{"compound": "CeCo2Si2", "space_group": "I4/mmm", "system": "(103) surface, ending in Co over Si", "method": "DFT-r2SCAN", "μ_loc (topmost Co atoms) [Bohr magnetons]": 1.29, "μ_loc (topmost Ce atoms) [Bohr magnetons]": 0.91}
{"compound": "BaMn3(P2O7)2", "space_group": "P21/c", "system": "(100) surface, ending in half a plane of MnO2 over O", "method": "r2SCAN+U", "μ_loc (topmost Mn atoms) [Bohr magnetons]": 3.94}
{"compound": "Ba₃CrO₅ (101) surface", "space_group": "I4/mcm, #140", "system": "top layer a half-occupied layer of O, then O and Ba", "method": "r2SCAN+U", "μ_loc (topmost Cr atoms) [Bohr magnetons]": 1.48}
{"compound": "ZnMnSiO₄ (110) surface", "space_group": "Cmcm, #63", "system": "top layer a half-occupied layer of Mn, then 3 O", "method": "r2SCAN+U", "μ_loc (topmost Mn atoms) [Bohr magnetons]": 3.90}
{"compound": "Ba₃YMnS₆ (112̄0) surface", "space_group": "R3̄c, #167", "system": "top layer 2 Ba, then 2 S", "method": "r2SCAN+rVV10", "μ_loc (topmost Mn atoms) [Bohr magnetons]": 3.73}
{"compound": "TiFeP (001) surface", "space_group": "Pnma, #62", "system": "top layer Ti, then P", "method": "DFT-r2SCAN", "μ_loc (topmost Fe atoms) [Bohr magnetons]": 2.58}
{"compound": "Ba₂Ag(PO₄)₂ (001) surface", "space_group": "C2/m, #12", "system": "top layer O, then O and Ba", "method": "DFT-r2SCAN", "μ_loc (topmost Ag atoms) [Bohr magnetons]": 0.44}
{"compound": "GdReB4", "space_group": "Pbam", "system": "(041) surface, ending in 2 B over GdReB2", "method": "DFT-r2SCAN", "μ_loc (topmost Gd atoms) [Bohr magnetons]": 6.97}
{"compound": "Ba₆Mn₅O₁₆ (010) surface", "space_group": "Cmce, #64", "system": "top layer BaO (out of BaMnO), then MnO, 2 O, BaO, Mn (out of BaMnO) and BaO", "method": "r2SCAN+U", "μ_loc (topmost Mn atoms) [Bohr magnetons]": 2.45}
{"compound": "EuIn2P2", "space_group": "P63/mmc", "system": "(10-11) surface, ending in half a plane of EuIn2 over In", "method": "r2SCAN+rVV10", "μ_loc (topmost Eu atoms) [Bohr magnetons]": 6.72}
{"compound": "Fe₅Co (130) surface", "space_group": "Cmmm, #65", "system": "top layer a half-occupied layer of Fe₂Co, then 3 Fe", "method": "DFT-r2SCAN", "μ_loc (topmost Fe atoms) [Bohr magnetons]": 3.08, "μ_loc (topmost Co atoms) [Bohr magnetons]": 2.03}
{"compound": "MoCoP (100) surface", "space_group": "Pnma, #62", "system": "top layer Mo, then Co", "method": "DFT-r2SCAN", "μ_loc (topmost Co atoms) [Bohr magnetons]": 0.58}
{"compound": "CsUZrTe₅ (010) surface", "space_group": "Pmma, #51", "system": "top layer a half-occupied layer of Cs, then 2 Te", "method": "r2SCAN+rVV10", "μ_loc (topmost U atoms) [Bohr magnetons]": 2.34}
{"compound": "Heusler Co₂FeSi (111) surface", "system": "top layer a half-occupied layer of Fe, then Co", "method": "DFT-r2SCAN", "μ_loc (topmost Fe atoms) [Bohr magnetons]": 3.08, "μ_loc (topmost Co atoms) [Bohr magnetons]": 1.42}
{"compound": "TiCrAs₂ (101̄0) surface", "space_group": "P3̄m1, #164", "system": "top layer As, then Cr", "method": "DFT-r2SCAN", "μ_loc (topmost Cr atoms) [Bohr magnetons]": 3.22}
{"compound": "MgFe(CO₃)₂ (011) surface", "space_group": "P1̄, #2", "system": "top layer 2 O, then MgFeC₂O₂", "method": "r2SCAN+U", "μ_loc (topmost Fe atoms) [Bohr magnetons]": 3.42}
{"compound": "Y2Ru2O7", "space_group": "Fd-3m", "system": "(110) surface, ending in half a plane of YRu over 2 O", "method": "DFT-r2SCAN", "μ_loc (topmost Ru atoms) [Bohr magnetons]": 1.70}
{"compound": "Ba₂NiTeO₆ (011̄2) surface", "space_group": "R3̄m, #166", "system": "top layer Ba, then O", "method": "r2SCAN+U", "μ_loc (topmost Ni atoms) [Bohr magnetons]": 1.64}
{"compound": "MnNbO4", "space_group": "C2/m", "system": "(100) surface, ending in O over Nb", "method": "r2SCAN+U", "μ_loc (topmost Mn atoms) [Bohr magnetons]": 3.26}
{"compound": "Ca6FeN5", "space_group": "P63/mcm", "system": "(10-12) surface, ending in Ca over N, Ca, N, Ca and Fe", "method": "DFT-r2SCAN", "μ_loc (topmost Fe atoms) [Bohr magnetons]": 2.13}
{"compound": "RbFe(SeO₃)(SeO₄)", "space_group": "R3̄m, #166", "system": "(101̄10) slab, top layer O, then O, O and Se", "method": "r2SCAN+U", "μ_loc (topmost Fe atoms) [Bohr magnetons]": 3.87}
{"compound": "CrTiTaO6", "space_group": "P42nm", "system": "(110) surface, ending in 3 O over Cr2Ti2Ta2O6", "method": "r2SCAN+U", "μ_loc (topmost Cr atoms) [Bohr magnetons]": 2.35}
{"compound": "Heusler Co₂ZrSn (111) surface", "system": "top layer a half-occupied layer of Zr, then Co", "method": "DFT-r2SCAN", "μ_loc (topmost Co atoms) [Bohr magnetons]": 1.36}
{"compound": "LaNiB₃O₇ (001) surface", "space_group": "Cmme, #67", "system": "top layer a half-occupied layer of B, then 2 B and 5 O", "method": "r2SCAN+U", "μ_loc (topmost Ni atoms) [Bohr magnetons]": 1.67}